DFT results

ordered W$_{0.25}$Mo$_{0.75}$S$_{2}$ (Cm) by PBE+D3(BJ) (remark: doubtful) → m$_{e}$* 0.61 m₀
Hf2GeSiO8 (Cmm2), +5.4% shear strain between [001] and [100] by GGA-PBEsol → m$_{e}$* 0.57 m₀
ordered WS$_{0.5}$Se$_{1.5}$ (Pmn2$_{1}$), (001) plane strained biaxially by -1.5% by GFN1-xTB (tight binding) (remark: doubtful) → m$_{e}$* 0.51 m₀
In$_{3}$Ga$_{5}$TeSe$_{7}$ (Cm) by PBE+D3 → m$_{e}$* 0.09 m₀
Ca$_{2}$TiSnO$_{6}$ (Pmm2), under 16 GPa by GGA-PBEsol (remark: doubtful) → m$_{e}$* 1.60 m₀
SrPbTi2O6 (P4/mmm), +1% biaxial strain in the (001) plane by r²SCAN (remark: doubtful) → m$_{e}$* 0.68 m₀
AlBNP (P-6m2) by PBE+D3(BJ) → m$_{e}$* 0.26 m₀
In3GaSe4 (P3m1) by PBE+D3(BJ) → m$_{e}$* 0.08 m₀